First-principles data

We ran DFT-r2SCAN on a Zn atom (neighbours O at 1.89, 1.97 and 2.01 Å; nearest metal Zn at 2.58 Å; 2.1 Å from the defect) at an O vacancy (charge +1; the missing O was bonded to 4 Zn; nearest metals Zn at 1.6 Å, Zn at 2.1 Å, Zn at 2.7 Å, Zn at 2.7 Å and Ga at 3.2 Å) in a-GaZnO (Ga:Zn = 1:5) (remark: not checked against measurements; a learned potential made the glass; the isotropic part lacks core polarization; this form is never the stable one in HSE06) and found that its Fermi contact term a$_{iso}$ for ⁶⁷Zn is 240 MHz, its ⁶⁷Zn hyperfine tensor eigenvalue closest to zero is 227 MHz, its ⁶⁷Zn hyperfine principal value (intermediate in magnitude) is 229 MHz and its principal ⁶⁷Zn HFCC (largest in magnitude) is 262 MHz.

We ran HSE06 on r2SCAN geometries on a Zn atom (neighbours O at 1.91, 1.97 and 2.00 Å; H at 1.64 Å; nearest metal Zn at 2.72 Å; 1.64 Å from the defect) at an O vacancy holding one H (charge 0; as H on metal; the missing O was bonded to 1 In and 3 Zn; nearest metals Zn at 2.0 Å, Zn at 2.2 Å, Zn at 2.3 Å, In at 2.4 Å and Zn at 2.7 Å) in a-InZnO (In:Zn = 1:2) (remark: not checked against measurements; a learned potential made the glass; it may ionize in a larger cell; the isotropic part lacks core polarization; this form is never the stable one in HSE06) and found that its Fermi contact term a$_{iso}$ for ⁶⁷Zn is 12.3 MHz, its ⁶⁷Zn hyperfine tensor eigenvalue closest to zero is 11.2 MHz, its ⁶⁷Zn hyperfine principal value (intermediate in magnitude) is 11.4 MHz and its principal ⁶⁷Zn HFCC (largest in magnitude) is 14.3 MHz.

We ran DFT-r2SCAN on a Zn atom (neighbours O at 1.90, 1.91 and 2.00 Å; H at 1.85 Å; nearest metal Zn at 2.74 Å; 1.66 Å from the defect) at an O vacancy holding two H (charge +1; as one H on metal and a hydroxyl; the missing O was bonded to 2 Ga and 2 Zn; nearest metals Zn at 1.7 Å, Ga at 1.9 Å, Ga at 2.3 Å, Zn at 2.5 Å and Ga at 3.4 Å) in amorphous InGaZnO_x (In/Ga/Zn molar ratio 1/3/2) (remark: not checked against measurements; a learned potential made the glass; it may ionize in a larger cell; the isotropic part lacks core polarization; this form is never the stable one in HSE06) and found that its Fermi contact term a$_{iso}$ for ⁶⁷Zn is 136 MHz, its ⁶⁷Zn hyperfine tensor eigenvalue closest to zero is 129 MHz, its ⁶⁷Zn hyperfine principal value (intermediate in magnitude) is 131 MHz and its principal ⁶⁷Zn HFCC (largest in magnitude) is 150 MHz.

When a Zn atom (neighbours O at 1.89, 1.94, 1.96 and 2.07 Å; nearest metal In at 3.05 Å; 4.71 Å from the defect) at an O vacancy (charge +1; the missing O was bonded to 2 In and 1 Ga; nearest metals Ga at 1.8 Å, In at 2.1 Å, Zn at 3.3 Å, In at 3.5 Å and In at 3.7 Å) in InGaZnO$_{4}$ in a low-density amorphous state at 4.75 g/cm³ is calculated with LAK on r2SCAN geometries (remark: not checked against measurements; a learned potential made the glass; the isotropic part lacks core polarization; this form is never the stable one in HSE06), the Fermi contact term a$_{iso}$ for ⁶⁷Zn is 11.4 MHz, the ⁶⁷Zn hyperfine tensor eigenvalue closest to zero is 10.6 MHz, the ⁶⁷Zn hyperfine principal value (intermediate in magnitude) is 10.8 MHz and the principal ⁶⁷Zn HFCC (largest in magnitude) is 12.9 MHz.

When a Zn atom (neighbours O at 1.93, 1.99, 2.01, 2.15 and 2.17 Å; nearest metal Zn at 2.76 Å; 2.98 Å from the defect) at an O vacancy holding one H (charge 0; as H on metal; the missing O was bonded to 3 Ga; nearest metals Ga at 1.8 Å, Ga at 1.9 Å, Ga at 2.3 Å, Zn at 3.1 Å and Zn at 3.2 Å) in amorphous Ga-Zn oxide (Ga:Zn = 1:1) is calculated with HSE06 on r2SCAN geometries (remark: not checked against measurements; a learned potential made the glass; the isotropic part lacks core polarization; this form is never the stable one in HSE06), the Fermi contact term a$_{iso}$ for ⁶⁷Zn is 10.3 MHz, the ⁶⁷Zn hyperfine tensor eigenvalue closest to zero is 9.4 MHz, the ⁶⁷Zn hyperfine principal value (intermediate in magnitude) is 9.5 MHz and the principal ⁶⁷Zn HFCC (largest in magnitude) is 12.0 MHz.

We ran LAK on r2SCAN geometries on a Zn atom (neighbours O at 1.87, 1.91, 1.94 and 2.07 Å; H at 1.76 Å; nearest metal Zn at 2.79 Å; 1.76 Å from the defect) at interstitial H (charge 0; as H on metal; nearest metals Zn at 1.6 Å, Zn at 1.8 Å, Zn at 2.4 Å, Zn at 3.2 Å and Zn at 3.3 Å) in amorphous In-Ga-Zn oxide (In:Ga:Zn = 5:1:6) (remark: a learned potential made the glass; the structure isn't a minimum in HSE06; the isotropic part lacks core polarization; this form is never the stable one in HSE06) and found that its Fermi contact term a$_{iso}$ for ⁶⁷Zn is -52.0 MHz, its ⁶⁷Zn hyperfine tensor eigenvalue closest to zero is -24.4 MHz, its ⁶⁷Zn hyperfine principal value (intermediate in magnitude) is -52.3 MHz and its principal ⁶⁷Zn HFCC (largest in magnitude) is -79.3 MHz.

When a Zn atom (neighbours O at 1.91, 1.94 and 2.04 Å; nearest metal Ga at 3.01 Å; 1.86 Å from the defect) at an O vacancy (charge +1; the missing O was bonded to 1 In, 1 Ga and 1 Zn; nearest metals Ga at 1.8 Å, Zn at 1.9 Å, In at 2.4 Å, Zn at 3.3 Å and Zn at 3.4 Å) in amorphous InGaZnO_x (In/Ga/Zn molar ratio 2/1/2) is calculated with HSE06 on r2SCAN geometries (remark: not checked against measurements; a learned potential made the glass; the isotropic part lacks core polarization; this form is never the stable one in HSE06), the Fermi contact term a$_{iso}$ for ⁶⁷Zn is 194 MHz, the ⁶⁷Zn hyperfine tensor eigenvalue closest to zero is 183 MHz, the ⁶⁷Zn hyperfine principal value (intermediate in magnitude) is 185 MHz and the principal ⁶⁷Zn HFCC (largest in magnitude) is 212 MHz.

We ran LAK on r2SCAN geometries on a Zn atom (neighbours O at 1.91, 1.98, 2.00 and 2.09 Å; nearest metal Ga at 2.76 Å; 3.48 Å from the defect) at interstitial H (charge 0; as H on metal; nearest metals Zn at 1.8 Å, Zn at 1.8 Å, Ga at 2.4 Å, Ga at 2.7 Å and Zn at 3.0 Å) in amorphous In-Ga-Zn oxide (In:Ga:Zn = 1:3:6) (remark: a learned potential made the glass; the structure isn't a minimum in HSE06; the isotropic part lacks core polarization; this form is never the stable one in HSE06) and found that its Fermi contact term a$_{iso}$ for ⁶⁷Zn is -6.9 MHz, its ⁶⁷Zn hyperfine tensor eigenvalue closest to zero is -6.0 MHz, its ⁶⁷Zn hyperfine principal value (intermediate in magnitude) is -7.0 MHz and its principal ⁶⁷Zn HFCC (largest in magnitude) is -7.8 MHz.